Computed values

Calculations on butanethiol adsorbed on hydroxylated monoclinic HfO2(-111) surface with 2.3 terminal and 2.3 bridging OH groups per nm² (1.31 nm² cell) with transition-state theory on r²SCAN+rVV10 (remark: not checked against measurements) yield an activation energy for molecular desorption from the Arrhenius equation at 250 °C of 1.16 eV, a log₁₀ of the Arrhenius prefactor for desorption of the intact molecule, in s⁻¹, at 250 °C of 18.0, a log10 of the rate coefficient for molecular desorption in s⁻¹ at 150 °C of 4.2, a log10 of the rate coefficient for molecular desorption in s⁻¹ at 250 °C of 6.9, a log10 of the rate coefficient for molecular desorption in s⁻¹ at 350 °C of 8.6 and a log10 of the rate coefficient for molecular desorption in s⁻¹ at 450 °C of 9.9.

With transition-state theory on r²SCAN+rVV10, we obtain for the reaction HfCl4 → HfCl3* + Cl* at a full inhibitor layer of aniline (bound by aniline → aniline*; 1.3 per nm²) on clean iridium (111) surface (1.59 nm² cell, gas at 10 Pa) (remark: not checked against measurements; the product can fall back, so it assumes a further step that takes 1 s; with estimated vibrations) a log₁₀ of the net reaction rate per surface site (s⁻¹) at 150 °C, side reactions ignored of -1.0, a log₁₀ of the net reaction rate per surface site (s⁻¹) at 250 °C, side reactions ignored of -0.6 and a log₁₀ of the net reaction rate per surface site (s⁻¹) at 350 °C, side reactions ignored of -0.4.

With transition-state theory on ωB97M-V//r²SCAN+rVV10, we obtain for the reaction O-H* + Ir(MeCp)(chd) → O-Ir(chd)* + MeCpH (Ir(MeCp)(chd) = (1,3-cyclohexadiene)(methylcyclopentadienyl)iridium) on amorphous SiO2 with 4.1 OH per nm² (1.45 nm² cell, gas at 10 Pa) (remark: r2SCAN+rVV10 missed its lab check on sticking probabilities; a lower path may exist; one patch of a glass that a learned potential made; the slab has a lower form) an Arrhenius activation energy for reaction from the adsorbed state (250 °C) of 2.03 eV, a log10[k(250 °C)/s⁻¹] for the adsorbed precursor state reacting of -6.4, a log10 of the backward rate constant (s⁻¹) at 250 °C of 2.7 and a log10 of the reaction probability per surface collision at 250 °C of -14.2.

With optB88-vdW//r²SCAN+rVV10, we obtain for the reaction Mn(iPr-amd)2 → Mn(iPr-amd)* + iPr-amd* (Mn(iPr-amd)2 = bis(N,N'-diisopropylacetamidinato)manganese) at a full inhibitor layer of aniline (bound by aniline → C6H6N* + ½ H2; 4.5 per nm²) on clean TiN(100) (1.78 nm² cell) (remark: not checked against measurements; a structure isn't fully relaxed; a surface atom is drawn up, over an unknown barrier; from a constrained structure, not a true saddle) an apparent activation energy relative to the separated reactants of 6.40 eV, a surface reaction barrier starting from the adsorbed state of 7.39 eV and an inhibitor-induced shift in transition-state energy (inhibited minus uninhibited surface, each at its best site) of 8.07 eV.

With rev-vdW-DF2//r²SCAN+rVV10, we obtain for (1,3-cyclohexadiene)(methylcyclopentadienyl)iridium adsorbed on a full inhibitor layer of aniline (bound by aniline → C6H6N* + ½ H2; 5.4 per nm²) on clean copper (111) surface (1.48 nm² cell) (remark: not checked against measurements) an adsorption energy of the intact molecule, negative when bound of -0.45 eV.

With r²SCAN+rVV10, we obtain for the reaction MoOF4 → MoF4* + O* on bare cubic TaN(100), distorted (1.54 nm² cell) (remark: a structure isn't fully relaxed; the ideal slab's distortion is peculiar to this cell) a Bader charge on the reacting Ta atom in the transition state of 2.17 e, a Bader charge on the reacting Mo atom in the transition state of 1.46 e and a Bader charge on the reacting O atom in the transition state of -1.04 e.

With r²SCAN+rVV10, we obtain for (cyclopentadienyl)trimethoxohafnium adsorbed on amorphous RuO2 film on Ru(0001) bearing 3.8 OH/nm² (model of the native oxide on Ru) (1.57 nm² cell) (remark: includes a change of the surface's moments; includes a rearrangement of the surface; one patch of a glass that a learned potential made) a difference in cell dipole moment, after minus before adsorption (positive if its positive end points outward) of 0.60 e Å, a work function change upon adsorption of -0.68 eV, a zero-point energy correction to the adsorption energy of 0.11 eV and a harmonic adsorption entropy at 250 °C and 1 bar of -292 J/(mol K).

With transition-state theory on HSE06-D3(BJ)//r²SCAN+rVV10, we obtain for the reaction Si(NCO)4 → SiC4N4O4* (in which the surface's Si-N bond parts) on amorphous Si3N4 with 4.3 NH2 and 4.3 NH per nm² (1.16 nm² cell, gas at 10 Pa) (remark: r2SCAN+rVV10 missed its lab check on sticking probabilities; its edge-sharing tetrahedra may be unusually reactive; one patch of a glass that a learned potential made; the adsorbed and transition states count from slightly different forms of the surface; the product can fall back, so it assumes a further step that takes 1 s; the reference surface relaxed to a lower form; the slab has a lower form; the surface rearranged as it relaxed; with estimated vibrations) a log₁₀ of the net reaction rate per surface site (s⁻¹) at 150 °C, side reactions ignored of -1.1, a log₁₀ of the net reaction rate per surface site (s⁻¹) at 250 °C, side reactions ignored of -1.7, a log₁₀ of the net reaction rate per surface site (s⁻¹) at 350 °C, side reactions ignored of -2.1 and a log₁₀ of the net reaction rate per surface site (s⁻¹) at 450 °C, side reactions ignored of -3.1.

Calculations on MoF6 adsorbed on a full inhibitor layer of bis(dimethylamino)dimethylsilane (bound by SiMe2(NMe2)2 → SiC6H17N2* + ½ H2; 2.0 per nm²) on clean molybdenum (110) surface (1.54 nm² cell) with rev-vdW-DF2//r²SCAN+rVV10 (remark: not checked against measurements; the adsorbed precursor is ionized, so this holds only at about one per cell) yield an adsorption energy of the intact molecule, negative when bound of -2.18 eV.

With transition-state theory on ωB97M-V//r²SCAN+rVV10, we obtain for the reaction MoO2(acac)* + H2 → MoHO(OH)(acac)* on amorphous TiO2 with adsorbed O-MoO2(acac)* (OH density 4.1 per nm²) from the reaction of MoO2(acac)2 with O-H* that releases acetylacetone (1.46 nm² cell, gas at 10 Pa) (remark: not checked against measurements; one patch of a glass that a learned potential made; the precursor's own reaction is doubtful; with estimated vibrations) a log10[k(250 °C)/s⁻¹] for the adsorbed precursor state reacting of -8.2.

With optB88-vdW//r²SCAN+rVV10, we obtain for the reaction Si-H* + HfCp(NMe2)3 → Si-Hf(C5H5)(NMe2)2* + HNMe2 (HfCp(NMe2)3 = (cyclopentadienyl)tris(dimethylamido)hafnium) on Si(100)-(2×1):NH2,H (one pair per dimer, NH2 confined to one side of the dimer row) (1.18 nm² cell) (remark: not checked against measurements) an E(adsorbed products) − E(separated reactants) of -0.24 eV, a ΔE_rxn (separated reactants → separated products) of 0.05 eV and a product desorption energy of 0.29 eV.

Calculations on the reaction Si-H* + PH2(tBu) → Si-PH(tBu)* + H2 (PH2(tBu) = (tert-butyl)phosphine) on H-covered Si0.5Ge0.5(100)-(2×1) in which both atoms of every dimer carry one H each (1.22 nm² cell) with ωB97M-V//r²SCAN+rVV10 (remark: not checked against measurements; one random arrangement of the alloy; the gaseous product is hardly bound there) yield an E(adsorbed products) − E(separated reactants) of -0.10 eV.

Calculations on the reaction C3H9OSi* + H* → C3H10OSi at a full inhibitor layer of (dimethylamino)trimethylsilane (bound by SiMe3(NMe2) + H* → SiC3H9* + C2H7N; 2.8 per nm²) on wurtzite CoO(0001) with 5.7 bridging OH per nm² (a model of cobalt's native oxide) (1.40 nm² cell) with transition-state theory on rev-vdW-DF2//r²SCAN+rVV10 (remark: r2SCAN+rVV10 missed its lab check on layers' densities and losses; this method nearly closes the oxide's gap) yield a −kB d ln k_des/d(1/T) of the gaseous product at 250 °C of 0.75 eV and a log10 of the desorption rate constant of the gaseous product in s⁻¹ at 250 °C of 10.4.

With transition-state theory on optB88-vdW//r²SCAN+rVV10, we obtain for the reaction O-[C4H12NSi]* + Ru(EtCp)2 → O-Ru(EtCp)* + [C4H12NSi]EtCp (Ru(EtCp)2 = bis(ethylcyclopentadienyl)ruthenium) at a full inhibitor layer of bis(dimethylamino)dimethylsilane (bound by SiMe2(NMe2)2 + H* → SiC4H12N* + C2H7N; 2.0 per nm²), less one molecule per cell, on amorphous MoO3 with 4.1 OH/nm² (model of the native oxide on Mo) (1.46 nm² cell, gas at 10 Pa) (remark: not checked against measurements; from a constrained structure, not a true saddle; its electronic state is in doubt; one patch of a glass that a learned potential made; the adsorbed precursor is ionized, so this holds only at about one per cell; with estimated vibrations) a log₁₀ of the net reaction rate per surface site (s⁻¹) at 150 °C, side reactions ignored of -27.8, a log₁₀ of the net reaction rate per surface site (s⁻¹) at 250 °C, side reactions ignored of -22.3 and a log₁₀ of the net reaction rate per surface site (s⁻¹) at 350 °C, side reactions ignored of -18.8.

With transition-state theory on HSE06-D3(BJ)//r²SCAN+rVV10, we obtain for the reaction Mo(PhEt)2 → Mo(PhEt)* + PhEt (Mo(PhEt)2 = bis(ethylbenzene)molybdenum) on SiC (4H polytype, (0001) surface, one OH bound to each top Si) (0.98 nm² cell, gas at 10 Pa) (remark: r2SCAN+rVV10 missed its lab check on sticking probabilities; a lower path may exist; an electron probably moves on adsorption; crowded by its periodic images; its electronic state is in doubt; on the hexagonally stacked one of this polytype's two terraces; the path was followed in a higher electronic state; the saddle covers only part of the step; the saddle may be that of another motion) a log₁₀ of the net reaction rate per surface site (s⁻¹) at 150 °C, side reactions ignored of -18.4, a log₁₀ of the net reaction rate per surface site (s⁻¹) at 250 °C, side reactions ignored of -15.1, a log₁₀ of the net reaction rate per surface site (s⁻¹) at 350 °C, side reactions ignored of -12.8 and a log₁₀ of the net reaction rate per surface site (s⁻¹) at 450 °C, side reactions ignored of -11.1.

Calculations on the reaction AlCl3 → AlCl2* + Cl* at a full inhibitor layer of aniline (bound by aniline → C6H6N* + ½ H2; 2.7 per nm²), less one molecule per cell, on clean tungsten (110) surface (1.48 nm² cell, gas at 10 Pa) with transition-state theory on rev-vdW-DF2//r²SCAN+rVV10 (remark: not checked against measurements; with estimated vibrations) yield an Arrhenius activation energy for reaction from the adsorbed state (250 °C) of 0.15 eV, a log10[k(250 °C)/s⁻¹] for the adsorbed precursor state reacting of 11.6, a log10 of the backward rate constant (s⁻¹) at 250 °C of 11.5 and a log10(forward TOF / s⁻¹) at 250 °C, without the back reaction of 4.3.

Calculations on the reaction Ge-H* + MoO2Cl2 → Ge-Cl* + MoHO2Cl on Ge(100)-(2×1) with two H per dimer, one on each dimer atom (1.28 nm² cell) with HSE06-D3(BJ)//r²SCAN+rVV10 (remark: not checked against measurements) yield an E(adsorbed products) − E(separated reactants) of -0.13 eV, a ΔE_rxn (separated reactants → separated products) of 0.55 eV and a product desorption energy of 0.67 eV.

With transition-state theory on rev-vdW-DF2//r²SCAN+rVV10, we obtain for MoCl5 adsorbed on a full inhibitor layer of 1,2-ethanedithiol (bound by ethanedithiol + OH* → C2H5S2* + H2O; 2.7 per nm²) on amorphous Al2O3 film surface with an areal OH density of 7.2/nm² (1.11 nm² cell, gas at 10 Pa) (remark: not checked against measurements; one patch of a glass that a learned potential made; the reference layer relaxed to a lower form; the slab has a lower form; with estimated vibrations) a log10 of the equilibrium fractional coverage of the molecular (non-dissociated) precursor state at 400 °C, ignoring its reactions of -5.6.

Calculations on the reaction MoOF3* + H2 → MoHOF2* + HF on non-crystalline Ta2O5 with 4.7 OH nm⁻², on which O-H* + MoOF4 → O-MoOF3* + HF has taken place (1.27 nm² cell, gas at 10 Pa) with transition-state theory on HSE06-D3(BJ)//r²SCAN+rVV10 (remark: not checked against measurements; an unconfirmed saddle; one patch of a glass that a learned potential made; the precursor's own reaction is doubtful; the slab has a lower form; with estimated vibrations) yield a log₁₀ of the net reaction rate per surface site (s⁻¹) at 150 °C, side reactions ignored of -11.0, a log₁₀ of the net reaction rate per surface site (s⁻¹) at 250 °C, side reactions ignored of -8.3, a log₁₀ of the net reaction rate per surface site (s⁻¹) at 350 °C, side reactions ignored of -6.5 and a log₁₀ of the net reaction rate per surface site (s⁻¹) at 450 °C, side reactions ignored of -5.2.

With transition-state theory on r²SCAN+rVV10, we obtain for H2O adsorbed on a full inhibitor layer of N,N-dimethylaniline (bound by PhNMe2 → C8H10N* + ½ H2; 1.9 per nm²) on clean ruthenium (0001) surface (1.57 nm² cell) (remark: this method missed its lab check on layers' densities and losses) an activation energy for molecular desorption from the Arrhenius equation at 250 °C of 0.38 eV, a log₁₀ of the Arrhenius prefactor for desorption of the intact molecule, in s⁻¹, at 250 °C of 14.5, a log10 of the rate coefficient for molecular desorption in s⁻¹ at 150 °C of 10.0, a log10 of the rate coefficient for molecular desorption in s⁻¹ at 250 °C of 10.9, a log10 of the rate coefficient for molecular desorption in s⁻¹ at 350 °C of 11.4 and a log10 of the rate coefficient for molecular desorption in s⁻¹ at 450 °C of 11.8.

Calculations on the reaction Hf(NMe2)4 → C8H23HfN4* + H* (by C-H scission; Hf(NMe2)4 = tetrakis(dimethylamido)hafnium) at a full inhibitor layer of (dimethylamino)trimethylsilane (bound by SiMe3(NMe2) → SiC5H14N* + H*; 2.7 per nm²), less one molecule per cell, on clean CoSi2(111) terminated by a Si-Co-Si trilayer (1.10 nm² cell, gas at 10 Pa) with transition-state theory on rev-vdW-DF2//r²SCAN+rVV10 (remark: not checked against measurements; with estimated vibrations) yield an Arrhenius activation energy for reaction from the adsorbed state (250 °C) of 1.62 eV, a log10[k(250 °C)/s⁻¹] for the adsorbed precursor state reacting of -9.1, a log10 of the backward rate constant (s⁻¹) at 250 °C of 5.7 and a log10 of the reaction probability per surface collision at 250 °C of -18.8.

Calculations on the reaction MoOCl3* + H2 → MoHOCl2* + HCl on hydroxylated m-ZrO2(-111) at a bridging OH density of 4.5 per nm², functionalised by O-H* + MoOCl4 → O-MoOCl3* + HCl (1.33 nm² cell) with optB88-vdW//r²SCAN+rVV10 (remark: not checked against measurements) yield a surface reaction barrier starting from the adsorbed state of 1.38 eV, an apparent activation energy relative to the separated reactants of 1.21 eV, an E(adsorbed products) − E(separated reactants) of 1.11 eV, a ΔE_rxn (separated reactants → separated products) of 1.25 eV and a product desorption energy of 0.14 eV.

Calculations on the reaction O-H* + Ru(tmm)(CO)3 → O-Ru(CO)3(tmm·H)* (Ru(tmm)(CO)3 = tricarbonyl(trimethylenemethane)ruthenium) at a full inhibitor layer of (dimethylamino)trimethylsilane (bound by SiMe3(NMe2) + H* → SiC3H9* + C2H7N; 2.3 per nm²) on hydroxylated rutile SnO2(110), with 4.7 terminal OH and 4.7 bridging OH per nm² (1.29 nm² cell, gas at 10 Pa) with transition-state theory on rev-vdW-DF2//r²SCAN+rVV10 (remark: not checked against measurements; from a constrained structure, not a true saddle; other bonds change too; sensitive to the slab's thickness; with estimated vibrations) yield an Arrhenius activation energy for reaction from the adsorbed state (250 °C) of 3.62 eV, a log10[k(250 °C)/s⁻¹] for the adsorbed precursor state reacting of -22.0 and a log10 of the reaction probability per surface collision at 250 °C of -37.4.

With transition-state theory on rev-vdW-DF2//r²SCAN+rVV10, we obtain for the reaction [C6H5N]H* + Ru(EtCp)2 → [C6H5N]Ru(EtCp)* + EtCpH (Ru(EtCp)2 = bis(ethylcyclopentadienyl)ruthenium) at a full inhibitor layer of aniline (bound by aniline + OH* → C6H6N* + H2O; 4.3 per nm²), less one molecule per cell, on amorphous InGaZnO4 with 6.9 OH per nm² (1.16 nm² cell, gas at 10 Pa) (remark: not checked against measurements; a higher saddle may lie on the way; crowded by its periodic images; one patch of a glass that a learned potential made; the slab has a lower form; with estimated vibrations) a log10[k(250 °C)/s⁻¹] for the adsorbed precursor state reacting of -26.1.

Calculations on the reaction [C4H9O3P]H* + Hf(NMe2)4 → [C4H9O3P]Hf(NMe2)3* + HNMe2 (Hf(NMe2)4 = tetrakis(dimethylamido)hafnium) at a full inhibitor layer of butylphosphonic acid (bound by BuPO3H2 → PC4H10O3* + ½ H2; 4.8 per nm²) on clean platinum (111) surface (1.67 nm² cell, gas at 10 Pa) with transition-state theory on optB88-vdW//r²SCAN+rVV10 (remark: not checked against measurements; an upper limit; with estimated vibrations) yield a log10 of the reaction probability per surface collision at 250 °C of 0.0.

Calculations on the reaction C4H10O3P* + H2 → BuPO3H2 + H* at a full inhibitor layer of butylphosphonic acid (bound by BuPO3H2 + OH* → PC4H10O3* + H2O; 1.4 per nm²) on amorphous WO3 surface bearing 4.1 OH groups per square nanometer, a model of the native oxide on W metal (1.46 nm² cell) with HSE06-D3(BJ)//r²SCAN+rVV10 (remark: r2SCAN+rVV10 missed its lab check on layers' densities and losses; one patch of a glass that a learned potential made) yield an E(adsorbed products) − E(separated reactants) of 0.94 eV.